Computed values

According to ωB97M-V//ωB97X-D3(BJ), the gas-phase dissociative electron attachment e⁻ + MoO2(NEt2) → MoO(NEt2) + O⁻ (remark: not checked against measurements) has a thermochemical threshold energy at 0 K of 5.02 eV.
At the CCSD(T)//ωB97X-D3(BJ) level, the CO⁺ + Fe + 2e⁻ fragmentation channel of gas-phase Fe(CO) under electron ionization (remark: not checked against measurements; a ground state's spin is unsure; the neutral has a lower form) shows a thermochemical threshold energy at 0 K of 14.08 eV.
At the PBE0-D3(BJ)//ωB97X-D3(BJ) level, the gas-phase dissociative electron attachment e⁻ + GeH3(OH) → GeH3 + OH⁻ (remark: not checked against measurements) shows a thermochemical threshold energy at 0 K of 2.51 eV.
At the ωB97M-V//ωB97X-D3(BJ) level, the gas-phase dissociative ionization e⁻ + Ru(C2Me2)(CO)3 → Ru(CO)3 + MeC≡CMe⁺ + 2 e⁻ (C2Me2: 2-butyne) (remark: not checked against measurements) shows a thermochemical threshold energy at 0 K of 11.06 eV.
According to B2GP-PLYP-D3(BJ)//ωB97X-D3(BJ), ion-pair production in the gas phase (e + PdOCl → PdO⁺ + Cl⁻ + e) (remark: not checked against measurements) has a thermochemical threshold energy at 0 K of 8.57 eV.
According to PBE0-D3(BJ)//ωB97X-D3(BJ), the gas-phase dissociative ionization e⁻ + OsF6 → OsF5⁺ + F + 2 e⁻ (remark: not checked against measurements) has a thermochemical threshold energy at 0 K of 14.47 eV.
According to PBE0-D3(BJ)//ωB97X-D3(BJ), gas-phase dissociative attachment (e + W(OH)4 → OH⁻ + W(OH)3) (remark: not checked against measurements; a ground state's spin is unsure) has a thermochemical threshold energy at 0 K of 2.64 eV.
At the ωB97M-V//ωB97X-D3(BJ) level, the gas-phase dissociative ionization e⁻ + CoCl2(PMe3) → CoCl2 + PMe3⁺ + 2 e⁻ (remark: not checked against measurements) shows a thermochemical threshold energy at 0 K of 9.08 eV.
According to ωB97M-V//ωB97X-D3(BJ), ion-pair production in the gas phase (e + CCl3O → COCl2⁺ + Cl⁻ + e) (parent molecule: trichloromethoxy radical) (remark: not checked against measurements) has a thermochemical threshold energy at 0 K of 7.17 eV.
At the B2GP-PLYP-D3(BJ)//ωB97X-D3(BJ) level, the gas-phase ion-pair formation e⁻ + CoF2(NH2) → CoF2⁻ + NH2⁺ + e⁻ (remark: not checked against measurements; spin-contaminated) shows a thermochemical threshold energy at 0 K of 10.80 eV.
At the CCSD(T)//ωB97X-D3(BJ) level, the gas-phase ion-pair formation e⁻ + In(OEt) → In⁺ + OEt⁻ + e⁻ (remark: not checked against measurements) shows a thermochemical threshold energy at 0 K of 7.57 eV.
At the r²SCAN-D4//ωB97X-D3(BJ) level, electron-impact cracking of CH2ClBr gas to CH2Br⁺ + Cl + 2e⁻ shows a thermochemical threshold energy at 0 K of 12.01 eV.
According to ωB97M-V//ωB97X-D3(BJ), the gas-phase dissociative ionization e⁻ + BH(NEtMe) → BH⁺ + NEtMe + 2 e⁻ (remark: not checked against measurements) has a thermochemical threshold energy at 0 K of 14.27 eV.
At the B2GP-PLYP-D3(BJ)//ωB97X-D3(BJ) level, the gas-phase dissociative ionization e⁻ + W(CO)2(NH3) → W(CO)2⁺ + NH3 + 2 e⁻ (remark: not checked against measurements; a ground state's spin is unsure) shows a thermochemical threshold energy at 0 K of 9.03 eV.
At the B2GP-PLYP-D3(BJ)//ωB97X-D3(BJ) level, gas-phase dissociative attachment (e + Sc(NH2)3 → NH2⁻ + Sc(NH2)2) (remark: not checked against measurements) shows a thermochemical threshold energy at 0 K of 3.72 eV.
At the PBE0-D3(BJ)//ωB97X-D3(BJ) level, the gas-phase ion-pair formation e⁻ + InCl2(OSiMe3) → InCl(OSiMe3)⁺ + Cl⁻ + e⁻ (remark: not checked against measurements) shows a thermochemical threshold energy at 0 K of 7.61 eV.
According to B2GP-PLYP-D3(BJ)//ωB97X-D3(BJ), the gas-phase dissociative electron attachment e⁻ + AlMe2(OH2) → AlMe(OH2)⁻ (as loosely held pieces) + CH3 (remark: not checked against measurements) has a thermochemical threshold energy at 0 K of 2.10 eV.
At the ωB97M-V//ωB97X-D3(BJ) level, the gas-phase dissociative ionization e⁻ + WO2Me → WO2 + CH3⁺ + 2 e⁻ (remark: not checked against measurements; spin-contaminated) shows a thermochemical threshold energy at 0 K of 13.15 eV.
At the CCSD(T)//ωB97X-D3(BJ) level, the gas-phase dissociative ionization e⁻ + Ir(CNMe) → Ir⁺ + CNMe + 2 e⁻ (CNMe: methyl isocyanide) (remark: not checked against measurements; a large triples correction; a ground state's spin is unsure) shows a thermochemical threshold energy at 0 K of 11.43 eV.
According to r²SCAN-D4//ωB97X-D3(BJ), the gas-phase dissociative ionization e⁻ + Ir(dmae)2 → Ir(dmae)⁺ + dmae + 2 e⁻ (dmae: 2-dimethylaminoethoxo) (remark: not checked against measurements) has a thermochemical threshold energy at 0 K of 11.53 eV.
At the B2GP-PLYP-D3(BJ)//ωB97X-D3(BJ) level, the gas-phase dissociative electron attachment e⁻ + IrMeCl → IrMe + Cl⁻ (remark: not checked against measurements; a ground state's spin is unsure) shows a thermochemical threshold energy at 0 K of -0.22 eV.
At the CCSD(T)//ωB97X-D3(BJ) level, the gas-phase ion-pair formation e⁻ + ReCl → Re⁺ + Cl⁻ + e⁻ (remark: not checked against measurements; includes a large, rough spin-orbit shift; a ground state's spin is unsure) shows a thermochemical threshold energy at 0 K of 7.37 eV.
According to CCSD(T)//ωB97X-D3(BJ), the gas-phase dissociative ionization e⁻ + AlMe2(CF3) → AlMe(CF3)⁺ (rearranged) + CH3 + 2 e⁻ (remark: not checked against measurements) has a thermochemical threshold energy at 0 K of 9.33 eV.
According to r²SCAN-D4//ωB97X-D3(BJ), the gas-phase dissociative electron attachment e⁻ + ZrCl3(NEt2) → ZrCl3 + NEt2⁻ (remark: not checked against measurements) has a thermochemical threshold energy at 0 K of 3.10 eV.
At the ωB97M-V//ωB97X-D3(BJ) level, the reaction MoH2Cl3(g) + e⁻ → MoHCl3(g) + H⁻(g) (remark: not checked against measurements) shows a thermochemical threshold energy at 0 K of 1.11 eV.
According to B2GP-PLYP-D3(BJ)//ωB97X-D3(BJ), the gas-phase dissociative ionization e⁻ + HNEtMe → CH2NHMe + CH3⁺ + 2 e⁻ (parent molecule: ethylmethylamine) (remark: this method's mean absolute error is over its lab check's limit) has a thermochemical threshold energy at 0 K of 13.12 eV.
According to CCSD(T)//ωB97X-D3(BJ), the reaction TaF3Cl(g) + e⁻ → TaF3(g) + Cl⁻(g) (remark: not checked against measurements) has a thermochemical threshold energy at 0 K of 0.49 eV.
According to B2GP-PLYP-D3(BJ)//ωB97X-D3(BJ), the gas-phase dissociative electron attachment e⁻ + Sr(OH)2 → Sr(OH)⁻ + OH (remark: not checked against measurements) has a thermochemical threshold energy at 0 K of 3.67 eV.
At the CCSD(T)//ωB97X-D3(BJ) level, the gas-phase dissociative ionization e⁻ + Al(NMe2)2 → Al(NMe2)⁺ + NMe2 + 2 e⁻ (remark: not checked against measurements) shows a thermochemical threshold energy at 0 K of 9.92 eV.
According to B2GP-PLYP-D3(BJ)//ωB97X-D3(BJ), gas-phase dissociative attachment (e + BO(OH) → OH⁻ + BO) (remark: not checked against measurements) has a thermochemical threshold energy at 0 K of 4.35 eV.
At the B2GP-PLYP-D3(BJ)//ωB97X-D3(BJ) level, the gas-phase dissociative electron attachment e⁻ + NbEtCl4 → NbEtCl3⁻ + Cl (remark: not checked against measurements) shows a thermochemical threshold energy at 0 K of 1.34 eV.
According to r²SCAN-D4//ωB97X-D3(BJ), the gas-phase dissociative ionization e⁻ + Cu(nacnac)(CO) → Cu(CO) + nacnac⁺ (rearranged) + 2 e⁻ (nacnac: N,N'-dimethyl-2,4-pentanediiminato) (remark: not checked against measurements) has a thermochemical threshold energy at 0 K of 9.14 eV.